## Ti₂NbMn₃ (space group P4/mmm), ε_[001] = -2.25%, uniaxial
SCAN results
optical reflectivity at a wavelength of 589 nm: 56.25 %
index of refraction n for 589 nm light: 5.122
imaginary part of the refractive index at 589 nm: 3.059
index of refraction n for 193 nm light: 0.740
imaginary part of the refractive index at 193 nm: 2.747

## Al₄SiO₄ (space group Cmc2₁)
HSE06+BSE results
optical reflectivity at a wavelength of 589 nm: 13.21 %
index of refraction n for 589 nm light: 2.142

## TaP (space group I4₁md), +1.5% biaxial strain parallel to (100)
r²SCAN results
optical reflectivity at a wavelength of 589 nm: 46.65 %
index of refraction n for 589 nm light: 4.028
index of refraction n for 193 nm light: 2.466
imaginary part of the refractive index at 193 nm: 2.591

## Ta3W2Mo3 (space group Pmmm), -1% biaxial strain in the (001) plane
PBEsol results
optical reflectivity at a wavelength of 589 nm: 53.04 %
index of refraction n for 589 nm light: 2.976
imaginary part of the refractive index at 589 nm: 3.089
index of refraction n for 193 nm light: 1.077
imaginary part of the refractive index at 193 nm: 3.096